Calculated properties

We ran r²SCAN on manganese at the titanium position (MnTi) in RuTi [Pm-3m, #221] (remark: not checked against measurements; may not be converged with the cell's size) and found that its solution energy of Mn relative to bulk Mn and bulk Ti is 1.22 eV. We ran PBEsol on rescaled r2SCAN geometries on B trapped at a vacancy of Zr in ZrN [Fm-3m, #225] (B uptake from B₂H₆ with H₂ evolution, at a site bordered by 3 N, counting the cost of creating the vacancy by moving one Zr to its elemental phase) (remark: not checked against measurements) and found that its solution energy without ZPE correction is 4.96 eV and its dissolution energy with r2SCAN zero-point correction is 4.66 eV. When an extra Rh atom in amorphous Al3O3N (charge -1, Fermi level at mid-gap, mean over cells' lowest sites) is calculated with HSE06 on r2SCAN geometries (remark: not checked against measurements; a learned potential made the glass), the insertion energy relative to an isolated Rh atom is -0.90 eV. We ran PBEsol on r2SCAN geometries on an additional Ni atom in carbon-doped oxide (SiCOH) with one methyl per Si atom (charge state -1, E_F at midgap, averaged over the lowest-energy site of each cell) (remark: not checked against measurements; the glass is a bond-switching model) and found that its formation energy in the Ni-rich limit (bulk Ni reference) is 5.22 eV and its insertion energy relative to an isolated Ni atom is -0.24 eV. We ran RPBE on r2SCAN geometries on zinc at the tantalum position (ZnTa) in Ta₄N₅ [I4/m, #87] (element-rich limits at μ_i = μ_i(pure element) or where a vacancy formation energy reaches zero, other compounds neglected) (remark: not checked against measurements) and found that its solution energy of Zn under Ta-rich conditions, relative to bulk Zn is 2.79 eV and its solution energy of Zn under N-rich conditions, relative to bulk Zn is 1.02 eV. When interstitial P in WC [P-6m2] (most stable site, P taken from PH3 with release of H2) is calculated with RPBE on rescaled r2SCAN geometries (remark: not checked against measurements; the small cell strains the interstitial, raising its energy), the solution energy without ZPE correction is 5.90 eV and the dissolution energy with r2SCAN zero-point correction is 5.77 eV. When interstitial Ni in amorphous ZrSiO₄ (charge state +1, E_F at midgap, averaged over the lowest-energy site of each cell) is calculated with r²SCAN (remark: not checked against measurements; a learned potential made the glass), the formation energy in the Ni-rich limit (bulk Ni reference) is 0.66 eV and the insertion energy relative to an isolated Ni atom is -3.93 eV. When a palladium substitutional (PdNb) in Nb [Im-3m, #229] is calculated with r²SCAN (remark: not checked against measurements), the Pd defect formation energy (reference: elemental bulk Pd) is -0.87 eV. When niobium at the aluminum position (NbAl) in RhAl [Pm-3m, #221] (element-rich limits at μ_i = μ_i(pure element) or where a vacancy formation energy reaches zero, other compounds neglected) is calculated with RPBE on r2SCAN geometries (remark: not checked against measurements), the solution energy of Nb under Rh-rich conditions, relative to bulk Nb is 0.12 eV and the solution energy of Nb under Al-rich conditions, relative to bulk Nb is 1.70 eV. We ran optB86b-vdW on r2SCAN geometries on rhodium at the hafnium position (RhHf) in HfC [Fm-3m, #225] (element-rich limits at μ_i = μ_i(pure element) or where a vacancy formation energy reaches zero, other compounds neglected) (remark: not checked against measurements) and found that its solution energy of Rh under Hf-rich conditions, relative to bulk Rh is 3.77 eV and its solution energy of Rh under C-rich conditions, relative to bulk Rh is 2.35 eV. We ran PBEsol on r2SCAN geometries on interstitial Ti in amorphous SiO₂ (charge state +2, E_F at midgap, averaged over the lowest-energy site of each cell) (remark: not checked against measurements; a learned potential made the glass) and found that its formation energy in the Ti-rich limit (bulk Ti reference) is 2.21 eV and its insertion energy relative to an isolated Ti atom is -3.61 eV. We ran PBEsol on r2SCAN geometries on an extra Mo atom in amorphous Y2Si2O7 (charge 0, mean over cells' lowest sites) (remark: not checked against measurements; a learned potential made the glass) and found that its formation energy in the Mo-rich limit (bulk Mo reference) is 4.35 eV and its insertion energy relative to an isolated Mo atom is -2.77 eV.